Simulation summary

compound  case  theory  remark  ΔG_rxn (25 °C, each gas at 1 bar) [eV]  ΔG_rxn (400 °C, each gas at 1 bar) [eV]  ΔG_rxn (900 °C, each gas at 1 bar) [eV]
densified SiO2 glass  reaction Si-O + H2O → Si-OH + H-O of one molecule with one Si-O bond, for one representative 1.62 Å Si–O bond, attacked Si coordinated by 4 O, leaving O by 2 Si, Si–O–Si angle 137°  r2SCAN+rVV10  this method missed its lab check on reaction energies; the glass is a bond-switching model; other bonds change too; the attacked bond doesn't fully break  1.47  2.11  2.91